Relaxed structures from a DFT study of these cases:
- a layer of atomic F on the Al/Co-terminated CoAl(110) surface; 10.3 F atoms/nm²
- subsurface interstitial F under the Al/Co-terminated CoAl(110) surface
- inward diffusion of F at the Al/Co-terminated CoAl(110) surface
- outward diffusion of F at the Al/Co-terminated CoAl(110) surface
- the transition state for diffusion of F into the Al/Co-terminated CoAl(110) surface

They can include metastable forms, forms that only their symmetry keeps from distorting, and reference structures, such as a clean host or a free molecule. Many lattices were held, and may come from another functional. Learned potentials proposed many of the starting structures, and made any amorphous part.

A slab (36 Al, 36 Co and 7 F atoms), relaxed in rev-vdW-DF2 with the first 24 atoms held:
79
Lattice="8.509 0 0 -2.8363 8.0223 0 0 0 23.5" pbc="T T F"
Al 0 0 5.5
Co 6.145 0.669 5.5
Al 3.782 1.337 5.5
Co 1.418 2.006 5.5
Al -0.945 2.674 5.5
Co 5.2 3.343 5.5
Al 2.836 4.011 5.5
Co 0.473 4.68 5.5
Al -1.891 5.348 5.5
Co 4.255 6.017 5.5
Al 1.891 6.685 5.5
Co -0.473 7.354 5.5
Co 4.255 0 7.506
Al 1.891 0.669 7.506
Co -0.473 1.337 7.506
Al 5.673 2.006 7.506
Co 3.309 2.674 7.506
Al 0.945 3.343 7.506
Co -1.418 4.011 7.506
Al 4.727 4.68 7.506
Co 2.364 5.348 7.506
Al 0 6.017 7.506
Co -2.364 6.685 7.506
Al 3.782 7.354 7.506
Al 8.505 -0.001 9.501
Co 6.144 0.668 9.518
Al 3.781 1.337 9.496
Co 1.417 2.006 9.515
Al 7.561 2.673 9.501
Co 5.2 3.344 9.518
Al 2.835 4.011 9.496
Co 0.472 4.679 9.515
Al 6.616 5.348 9.5
Co 4.253 6.016 9.519
Al 1.889 6.684 9.497
Co -0.474 7.354 9.515
Al 1.873 0.665 11.535
Co 8.024 1.333 11.5
Al 5.664 2.008 11.544
Co 3.304 2.676 11.487
Al 0.929 3.335 11.537
Co 7.081 4.009 11.5
Al 4.719 4.678 11.55
Co 2.355 5.343 11.493
Al -0.018 6.012 11.537
Co 6.135 6.681 11.5
Al 3.775 7.347 11.545
Co 1.409 8.019 11.488
Al 3.772 1.337 13.453
Al 7.552 2.672 13.497
Al 2.814 4.003 13.471
Al 6.601 5.342 13.495
Al 1.879 6.682 13.458
Al 5.66 8.017 13.496
Co 6.132 0.665 13.553
Co 1.403 2 13.551
Co 5.185 3.351 13.6
Co 0.447 4.67 13.555
Co 4.247 6 13.598
Co -0.498 7.35 13.553
Co 3.133 2.581 15.321
Co 2.186 5.311 15.316
Co 1.248 7.973 15.3
Co 7.861 1.277 15.36
Co 6.98 3.96 15.386
Co 6.021 6.652 15.381
Al 1.779 0.647 15.72
Al 5.574 1.944 15.714
Al 0.873 3.298 15.729
Al -0.064 5.998 15.718
Al 3.665 7.342 15.711
Al 4.466 4.579 15.764
F 5.366 0.393 16.912
F 0.68 1.746 16.946
F 4.438 2.908 16.918
F -0.122 4.426 16.949
F 5.764 5.039 16.885
F 3.397 5.871 16.915
F -1.084 7.164 16.949

A slab (36 Al, 36 Co and 7 F atoms), relaxed in rev-vdW-DF2 with the first 24 atoms held:
79
Lattice="8.509 0 0 -2.8363 8.0223 0 0 0 23.5" pbc="T T F"
Al 0 0 5.5
Co 6.145 0.669 5.5
Al 3.782 1.337 5.5
Co 1.418 2.006 5.5
Al -0.945 2.674 5.5
Co 5.2 3.343 5.5
Al 2.836 4.011 5.5
Co 0.473 4.68 5.5
Al -1.891 5.348 5.5
Co 4.255 6.017 5.5
Al 1.891 6.685 5.5
Co -0.473 7.354 5.5
Co 4.255 0 7.506
Al 1.891 0.669 7.506
Co -0.473 1.337 7.506
Al 5.673 2.006 7.506
Co 3.309 2.674 7.506
Al 0.945 3.343 7.506
Co -1.418 4.011 7.506
Al 4.727 4.68 7.506
Co 2.364 5.348 7.506
Al 0 6.017 7.506
Co -2.364 6.685 7.506
Al 3.782 7.354 7.506
Al 0.003 0.001 9.501
Co 6.147 0.669 9.515
Al 3.783 1.338 9.497
Co 1.419 2.007 9.519
Al -0.943 2.675 9.5
Co 5.201 3.343 9.515
Al 2.837 4.011 9.496
Co 0.472 4.678 9.518
Al -1.888 5.35 9.501
Co 4.255 6.017 9.515
Al 1.892 6.685 9.496
Co -0.471 7.354 9.518
Co 4.263 0.003 11.488
Al 1.898 0.676 11.545
Co -0.463 1.34 11.5
Al 5.69 2.01 11.538
Co 3.318 2.679 11.493
Al 0.953 3.345 11.549
Co -1.408 4.013 11.5
Al 4.744 4.687 11.536
Co 2.369 5.346 11.488
Al 0.009 6.014 11.544
Co -2.352 6.689 11.501
Al 3.799 7.357 11.535
Al 0.013 0.006 13.497
Al 3.794 1.34 13.459
Al -0.929 2.679 13.495
Al 2.857 4.019 13.471
Al -1.88 5.35 13.495
Co 4.269 6.023 13.549
Al 1.9 6.686 13.453
Co 6.172 0.673 13.555
Co 1.425 2.021 13.597
Co 5.224 3.352 13.555
Co 0.488 4.67 13.6
Co -0.459 7.358 13.552
Co 4.423 0.051 15.3
Co 3.485 2.712 15.317
Co 2.541 5.445 15.319
Co -0.351 1.373 15.383
Co -1.307 4.065 15.381
Co -2.188 6.742 15.36
Al 2.007 0.679 15.713
Al 5.736 2.024 15.719
Al 4.798 4.725 15.727
Al 0.099 6.078 15.709
Al 3.896 7.376 15.722
Al 1.208 3.441 15.767
F 2.281 2.149 16.917
F -0.087 2.97 16.887
F 5.799 3.595 16.945
F 1.231 5.11 16.916
F 4.994 6.273 16.946
F 0.305 7.63 16.911
F 6.748 0.854 16.954

A slab (36 Al, 36 Co and 7 F atoms), relaxed in rev-vdW-DF2 with the first 24 atoms held:
79
Lattice="8.509 0 0 -2.8363 8.0223 0 0 0 23.5" pbc="T T F"
Al 0 0 5.5
Co 6.145 0.669 5.5
Al 3.782 1.337 5.5
Co 1.418 2.006 5.5
Al -0.945 2.674 5.5
Co 5.2 3.343 5.5
Al 2.836 4.011 5.5
Co 0.473 4.68 5.5
Al -1.891 5.348 5.5
Co 4.255 6.017 5.5
Al 1.891 6.685 5.5
Co -0.473 7.354 5.5
Co 4.255 0 7.506
Al 1.891 0.669 7.506
Co -0.473 1.337 7.506
Al 5.673 2.006 7.506
Co 3.309 2.674 7.506
Al 0.945 3.343 7.506
Co -1.418 4.011 7.506
Al 4.727 4.68 7.506
Co 2.364 5.348 7.506
Al 0 6.017 7.506
Co -2.364 6.685 7.506
Al 3.782 7.354 7.506
Al 8.506 -0.001 9.501
Co 6.144 0.668 9.518
Al 3.781 1.337 9.496
Co 1.417 2.006 9.515
Al 7.561 2.673 9.501
Co 5.201 3.344 9.518
Al 2.835 4.011 9.496
Co 0.472 4.679 9.515
Al 6.616 5.348 9.5
Co 4.254 6.016 9.519
Al 1.889 6.684 9.497
Co -0.474 7.354 9.515
Al 1.874 0.665 11.535
Co 8.025 1.333 11.5
Al 5.664 2.008 11.543
Co 3.304 2.677 11.487
Al 0.929 3.336 11.536
Co 7.081 4.009 11.5
Al 4.72 4.677 11.55
Co 2.355 5.343 11.493
Al -0.017 6.012 11.537
Co 6.136 6.681 11.5
Al 3.775 7.346 11.545
Co 1.409 8.019 11.488
Al 3.774 1.336 13.452
Co 1.404 2 13.55
Al 7.551 2.672 13.495
Al 2.815 4.003 13.471
Al 6.602 5.342 13.495
Al 1.879 6.682 13.459
Al 5.66 8.017 13.497
Co 6.132 0.665 13.552
Co 5.185 3.352 13.602
Co 0.448 4.669 13.556
Co 4.248 6 13.599
Co -0.498 7.349 13.553
Co 3.134 2.58 15.32
Co 2.186 5.31 15.316
Co 1.25 7.972 15.3
Co 7.861 1.28 15.36
Co 6.98 3.958 15.384
Co 6.022 6.65 15.381
Al 1.78 0.646 15.719
Al 5.575 1.944 15.71
Al 0.874 3.297 15.726
Al -0.064 5.998 15.718
Al 3.666 7.343 15.71
Al 4.466 4.58 15.772
F 5.367 0.39 16.91
F 0.683 1.748 16.946
F 4.44 2.911 16.918
F -0.123 4.428 16.947
F 5.763 5.04 16.893
F 3.394 5.868 16.915
F -1.082 7.17 16.951

A slab (36 Al, 36 Co and 7 F atoms), relaxed in rev-vdW-DF2 with the first 24 atoms held:
79
Lattice="8.509 0 0 -2.8363 8.0223 0 0 0 23.5" pbc="T T F"
Al 0 0 5.5
Co 6.145 0.669 5.5
Al 3.782 1.337 5.5
Co 1.418 2.006 5.5
Al -0.945 2.674 5.5
Co 5.2 3.343 5.5
Al 2.836 4.011 5.5
Co 0.473 4.68 5.5
Al -1.891 5.348 5.5
Co 4.255 6.017 5.5
Al 1.891 6.685 5.5
Co -0.473 7.354 5.5
Co 4.255 0 7.506
Al 1.891 0.669 7.506
Co -0.473 1.337 7.506
Al 5.673 2.006 7.506
Co 3.309 2.674 7.506
Al 0.945 3.343 7.506
Co -1.418 4.011 7.506
Al 4.727 4.68 7.506
Co 2.364 5.348 7.506
Al 0 6.017 7.506
Co -2.364 6.685 7.506
Al 3.782 7.354 7.506
Al 8.505 -0.001 9.501
Co 6.144 0.668 9.518
Al 3.781 1.337 9.497
Co 1.417 2.006 9.515
Al 7.561 2.673 9.501
Co 5.2 3.344 9.518
Al 2.835 4.011 9.497
Co 0.471 4.679 9.515
Al 6.616 5.348 9.501
Co 4.253 6.016 9.519
Al 1.889 6.684 9.497
Co -0.474 7.354 9.515
Al 1.873 0.665 11.536
Co 8.024 1.333 11.501
Al 5.663 2.008 11.544
Co 3.304 2.677 11.488
Al 0.928 3.335 11.536
Co 7.081 4.009 11.501
Co 2.354 5.343 11.494
Al -0.018 6.011 11.538
Co 6.135 6.681 11.5
Al 3.774 7.346 11.546
Co 1.409 8.019 11.489
Al 4.719 4.678 11.551
Al 3.771 1.336 13.454
Co 1.402 2 13.548
Al 7.551 2.671 13.496
Al 2.813 4.002 13.473
Al 6.6 5.342 13.496
Al 1.877 6.682 13.46
Al 5.659 8.017 13.498
Co 6.13 0.664 13.554
Co 5.184 3.351 13.601
Co 0.447 4.669 13.555
Co 4.246 6.001 13.599
Co -0.5 7.348 13.553
Co 3.136 2.58 15.323
Co 2.189 5.312 15.319
Co 1.25 7.973 15.302
Co 7.862 1.28 15.362
Co 6.981 3.958 15.385
Co 6.023 6.65 15.385
Al 1.779 0.647 15.717
Al 5.576 1.946 15.716
Al 0.878 3.298 15.727
Al -0.062 5.998 15.718
Al 3.668 7.345 15.717
Al 4.47 4.583 15.759
F 5.365 0.396 16.913
F 0.684 1.749 16.946
F 4.442 2.909 16.918
F -0.128 4.427 16.945
F 5.755 5.05 16.892
F 3.389 5.881 16.916
F -1.078 7.166 16.949

A slab (36 Al, 36 Co and 7 F atoms), relaxed in rev-vdW-DF2 with the first 24 atoms held:
79
Lattice="8.509 0 0 -2.8363 8.0223 0 0 0 23.5" pbc="T T F"
Al 0 0 5.5
Co 6.145 0.669 5.5
Al 3.782 1.337 5.5
Co 1.418 2.006 5.5
Al -0.945 2.674 5.5
Co 5.2 3.343 5.5
Al 2.836 4.011 5.5
Co 0.473 4.68 5.5
Al -1.891 5.348 5.5
Co 4.255 6.017 5.5
Al 1.891 6.685 5.5
Co -0.473 7.354 5.5
Co 4.255 0 7.506
Al 1.891 0.669 7.506
Co -0.473 1.337 7.506
Al 5.673 2.006 7.506
Co 3.309 2.674 7.506
Al 0.945 3.343 7.506
Co -1.418 4.011 7.506
Al 4.727 4.68 7.506
Co 2.364 5.348 7.506
Al 0 6.017 7.506
Co -2.364 6.685 7.506
Al 3.782 7.354 7.506
Al 8.506 -0.001 9.5
Co 6.145 0.668 9.517
Al 3.78 1.336 9.498
Co 1.417 2.006 9.513
Al 7.561 2.673 9.499
Co 5.2 3.344 9.517
Al 2.835 4.012 9.5
Co 0.472 4.68 9.514
Al 6.615 5.347 9.5
Co 4.254 6.017 9.519
Al 1.89 6.684 9.5
Co -0.474 7.353 9.513
Al 1.876 0.664 11.537
Co 8.029 1.336 11.493
Al 5.659 2.001 11.541
Co 3.296 2.67 11.488
Al 0.933 3.34 11.539
Co 7.085 4.01 11.493
Al 4.715 4.67 11.55
Co 2.354 5.346 11.501
Al -0.013 6.013 11.539
Co 6.134 6.682 11.494
Al 3.765 7.354 11.549
Co 1.405 8.018 11.489
Al 3.78 1.335 13.476
Al 7.547 2.671 13.48
Al 2.827 3.995 13.489
Al 6.604 5.345 13.483
Al 1.872 6.694 13.493
Al 5.656 8.015 13.481
Co 6.13 0.672 13.563
Co 1.396 1.996 13.556
Co 5.19 3.332 13.562
Co 0.457 4.675 13.56
Co 4.233 6.011 13.563
Co -0.495 7.35 13.554
Co 7.796 1.279 15.35
Co 3.146 2.575 15.346
Co 2.197 5.285 15.343
Co 5.945 6.61 15.344
Co 6.874 3.914 15.353
Co 1.219 7.997 15.353
Al 1.725 0.616 15.699
Al 0.825 3.299 15.708
Al 4.602 4.59 15.718
Al -0.116 5.975 15.705
Al 3.627 7.346 15.723
F 0.74 1.755 16.919
Al 5.991 2.118 16.851
F -0.227 4.461 16.914
F 3.525 5.762 16.917
F -1.219 7.082 16.909
F 5.26 0.394 16.998
F 4.344 2.999 16.997
F 6.58 2.322 18.408

A slab (36 Al, 36 Co and 7 F atoms), relaxed in rev-vdW-DF2 with the first 24 atoms held:
79
Lattice="8.509 0 0 -2.8363 8.0223 0 0 0 23.5" pbc="T T F"
Al 0 0 5.5
Co 6.145 0.669 5.5
Al 3.782 1.337 5.5
Co 1.418 2.006 5.5
Al -0.945 2.674 5.5
Co 5.2 3.343 5.5
Al 2.836 4.011 5.5
Co 0.473 4.68 5.5
Al -1.891 5.348 5.5
Co 4.255 6.017 5.5
Al 1.891 6.685 5.5
Co -0.473 7.354 5.5
Co 4.255 0 7.506
Al 1.891 0.669 7.506
Co -0.473 1.337 7.506
Al 5.673 2.006 7.506
Co 3.309 2.674 7.506
Al 0.945 3.343 7.506
Co -1.418 4.011 7.506
Al 4.727 4.68 7.506
Co 2.364 5.348 7.506
Al 0 6.017 7.506
Co -2.364 6.685 7.506
Al 3.782 7.354 7.506
Al 8.496 0.012 9.488
Co 6.154 0.678 9.509
Al 3.784 1.339 9.5
Co 1.408 2.027 9.508
Al 7.555 2.671 9.52
Co 5.194 3.336 9.531
Al 2.833 4.011 9.519
Co 0.476 4.655 9.505
Al 6.614 5.329 9.487
Co 4.231 6.006 9.516
Al 1.891 6.686 9.5
Co -0.48 7.352 9.514
Co 5.965 6.618 11.388
Co 4.299 0.026 11.481
Al 1.88 0.761 11.471
Co 8.024 1.318 11.54
Co 3.301 2.668 11.544
Co 7.072 4.018 11.534
Co 2.345 5.342 11.546
Al 0.054 5.937 11.465
Al 5.674 2.008 11.566
Al 0.919 3.332 11.601
Al 4.683 4.643 11.571
Al 3.736 7.354 11.564
F -0.974 7.168 12.541
Al 3.77 1.319 13.528
Al 6.541 5.251 13.541
Al 1.848 6.709 13.54
Al 8.385 0.019 13.561
Co 6.107 0.683 13.632
Co 1.412 1.946 13.602
Al 7.548 2.672 13.586
Co 5.161 3.304 13.623
Al 2.797 3.991 13.563
Co 0.432 4.718 13.608
Co 4.203 5.991 13.604
Co -0.509 7.468 14.508
Co 2.148 5.337 15.44
Co 6.063 6.607 15.368
Co 4.248 0.017 15.471
Co 8.05 1.28 15.495
Co 3.111 2.518 15.457
Co 6.999 4.066 15.495
Al 0.889 3.336 15.611
Al 4.595 4.6 15.726
Al 5.71 2.028 15.799
Al 3.748 7.322 15.75
Al 0.035 6.033 16.41
Al 1.904 0.684 16.505
F 5.675 0.496 17.041
F 4.53 3.089 16.979
F 3.682 5.781 16.976
F -0.732 4.733 17.343
F 0.473 1.162 17.415
F -0.367 7.374 17.693

A slab (36 Al, 36 Co and 7 F atoms), relaxed in rev-vdW-DF2 with the first 24 atoms held:
79
Lattice="8.509 0 0 -2.8363 8.0223 0 0 0 23.5" pbc="T T F"
Al 0 0 5.5
Co 6.145 0.669 5.5
Al 3.782 1.337 5.5
Co 1.418 2.006 5.5
Al -0.945 2.674 5.5
Co 5.2 3.343 5.5
Al 2.836 4.011 5.5
Co 0.473 4.68 5.5
Al -1.891 5.348 5.5
Co 4.255 6.017 5.5
Al 1.891 6.685 5.5
Co -0.473 7.354 5.5
Co 4.255 0 7.506
Al 1.891 0.669 7.506
Co -0.473 1.337 7.506
Al 5.673 2.006 7.506
Co 3.309 2.674 7.506
Al 0.945 3.343 7.506
Co -1.418 4.011 7.506
Al 4.727 4.68 7.506
Co 2.364 5.348 7.506
Al 0 6.017 7.506
Co -2.364 6.685 7.506
Al 3.782 7.354 7.506
Al 0.002 -0.001 9.505
Co 6.136 0.691 9.508
Al 3.773 1.334 9.524
Co 1.413 1.997 9.53
Al 7.562 2.673 9.517
Co 5.205 3.318 9.508
Al 2.833 3.989 9.482
Co 0.442 4.667 9.511
Al -1.892 5.352 9.504
Co 4.247 6.015 9.513
Al 1.876 6.701 9.482
Co -0.467 7.365 9.513
Co 2.138 5.267 11.355
Co 8.028 1.334 11.546
Co 3.29 2.688 11.536
Co 7.082 4.001 11.547
Al 4.798 4.591 11.473
Co -2.334 6.708 11.503
Al 3.774 7.466 11.476
Co 1.409 7.998 11.541
Al 1.888 0.67 11.571
Al 5.648 1.997 11.606
Al 0.902 3.296 11.575
Al -0.057 6.026 11.569
F 3.667 5.805 12.446
Al -1.895 5.368 13.548
Co 6.14 0.609 13.631
Al 3.775 1.334 13.551
Co 1.381 1.968 13.624
Al 7.532 2.662 13.559
Co 5.161 3.393 13.639
Al 2.769 3.913 13.578
Co 0.455 4.669 13.601
Al 1.782 6.713 13.597
Co -0.513 7.37 13.636
Al 5.666 8.01 13.553
Co 4.333 6.066 14.255
Co 7.823 1.238 15.45
Co 6.907 3.976 15.43
Co 2.249 5.276 15.412
Co 3.165 2.607 15.456
Co 6.042 6.65 15.545
Co 1.303 7.992 15.476
Al 5.581 1.994 15.684
Al 1.809 0.651 15.816
Al 0.835 3.288 15.763
Al -0.067 5.979 15.773
Al 4.669 4.603 16.135
Al 3.686 7.341 16.201
F 0.682 1.762 17.005
F -0.2 4.421 16.991
F 4.387 3.074 17.144
F -1.053 7.148 17.063
F 5.275 0.077 17.255
F 3.553 5.669 17.261

A slab (36 Al, 36 Co and 7 F atoms), relaxed in rev-vdW-DF2 with the first 24 atoms held:
79
Lattice="8.509 0 0 -2.8363 8.0223 0 0 0 23.5" pbc="T T F"
Al 0 0 5.5
Co 6.145 0.669 5.5
Al 3.782 1.337 5.5
Co 1.418 2.006 5.5
Al -0.945 2.674 5.5
Co 5.2 3.343 5.5
Al 2.836 4.011 5.5
Co 0.473 4.68 5.5
Al -1.891 5.348 5.5
Co 4.255 6.017 5.5
Al 1.891 6.685 5.5
Co -0.473 7.354 5.5
Co 4.255 0 7.506
Al 1.891 0.669 7.506
Co -0.473 1.337 7.506
Al 5.673 2.006 7.506
Co 3.309 2.674 7.506
Al 0.945 3.343 7.506
Co -1.418 4.011 7.506
Al 4.727 4.68 7.506
Co 2.364 5.348 7.506
Al 0 6.017 7.506
Co -2.364 6.685 7.506
Al 3.782 7.354 7.506
Co 6.145 0.668 9.507
Al 3.781 1.337 9.502
Co 1.415 2.005 9.523
Al 7.556 2.673 9.504
Co 5.199 3.344 9.512
Al 2.836 4.011 9.502
Co 0.476 4.663 9.508
Al 6.606 5.345 9.506
Co 4.256 6.017 9.51
Al 1.894 6.687 9.506
Co -0.481 7.369 9.508
Al 5.666 8.019 9.505
Al -0.021 6.01 11.41
Co 4.24 0.012 11.511
Co 8.001 1.324 11.494
Al 5.65 1.999 11.535
Co 3.309 2.677 11.494
Co 7.085 3.996 11.532
Al 4.719 4.677 11.539
Co 2.363 5.331 11.51
Co 6.127 6.695 11.533
Al 3.747 7.342 11.538
Al 1.864 0.684 11.556
Al 0.935 3.315 11.555
F 0.123 6.064 13.34
Al 8.371 0.007 13.517
Al 3.777 1.379 13.507
Al 7.472 2.588 13.518
Al 2.868 3.986 13.506
Al 6.531 5.32 13.522
Co 6.075 0.657 13.589
Co 5.17 3.329 13.583
Co 4.216 5.996 13.59
Al 1.947 6.697 13.566
Co 1.373 1.991 13.665
Co 0.539 4.251 13.764
Co -0.702 7.729 13.769
Co 7.806 1.254 15.425
Co 3.075 2.597 15.423
Co 6.922 3.957 15.382
Co 2.147 5.205 15.411
Co 5.976 6.624 15.383
Co 1.154 7.994 15.407
Al 5.525 1.959 15.777
Al 4.6 4.632 15.762
Al 3.623 7.298 15.786
Al 1.73 0.645 15.973
Al 0.803 3.262 15.968
Al -0.138 5.968 16.037
F 5.376 0.387 16.994
F 4.478 3.087 16.996
F 3.528 5.769 16.992
F 0.551 1.7 17.12
F -0.305 4.376 17.157
F -1.264 7.107 17.16

A slab (36 Al, 36 Co and 7 F atoms), relaxed in rev-vdW-DF2 with the first 24 atoms held:
79
Lattice="8.509 0 0 -2.8363 8.0223 0 0 0 23.5" pbc="T T F"
Al 0 0 5.5
Co 6.145 0.669 5.5
Al 3.782 1.337 5.5
Co 1.418 2.006 5.5
Al -0.945 2.674 5.5
Co 5.2 3.343 5.5
Al 2.836 4.011 5.5
Co 0.473 4.68 5.5
Al -1.891 5.348 5.5
Co 4.255 6.017 5.5
Al 1.891 6.685 5.5
Co -0.473 7.354 5.5
Co 4.255 0 7.506
Al 1.891 0.669 7.506
Co -0.473 1.337 7.506
Al 5.673 2.006 7.506
Co 3.309 2.674 7.506
Al 0.945 3.343 7.506
Co -1.418 4.011 7.506
Al 4.727 4.68 7.506
Co 2.364 5.348 7.506
Al 0 6.017 7.506
Co -2.364 6.685 7.506
Al 3.782 7.354 7.506
Al 8.507 0.002 9.499
Co 6.145 0.668 9.517
Al 3.779 1.336 9.498
Co 1.417 2.004 9.521
Al -0.944 2.672 9.498
Co 5.201 3.342 9.512
Al 2.834 4.01 9.497
Co 0.473 4.68 9.519
Al -1.891 5.348 9.497
Co 4.254 6.018 9.514
Al 1.889 6.684 9.496
Co -0.475 7.354 9.521
Co 8.031 1.335 11.507
Al 5.669 2.001 11.536
Co 3.302 2.67 11.488
Co 7.091 4.008 11.488
Al 4.717 4.674 11.529
Co 2.355 5.349 11.493
Al -0.004 6.015 11.55
Co 6.136 6.686 11.495
Al 3.772 7.355 11.54
Co 1.412 8.018 11.493
Al 1.883 0.662 11.552
Al 0.936 3.344 11.55
Al 6.614 5.347 13.44
Al 3.783 1.329 13.463
Al 7.558 2.676 13.494
Co 5.197 3.336 13.532
Al 2.826 4.01 13.463
Co 4.224 6.008 13.549
Al 1.889 6.69 13.484
Al 5.663 8.017 13.496
Co 6.129 0.666 13.578
Co 1.411 2.002 13.564
Co 0.471 4.699 13.608
Co -0.462 7.342 13.609
Co 3.162 2.607 15.284
Co 6.943 4.012 15.323
Co 2.284 5.326 15.345
Co 6.041 6.596 15.314
Co 7.907 1.295 15.373
Co 1.357 8.009 15.35
Al 1.766 0.646 15.73
Al 5.626 2.023 15.743
Al 0.838 3.279 15.73
Al 4.602 4.607 15.668
Al 3.765 7.334 15.743
Al -0.055 6.004 15.872
F 5.531 0.453 16.949
F 4.5 3.093 16.939
F 3.682 5.783 16.946
F 0.772 1.78 16.998
F 0.951 4.686 16.991
F -1.423 5.495 16.951
F -0.111 7.636 16.997
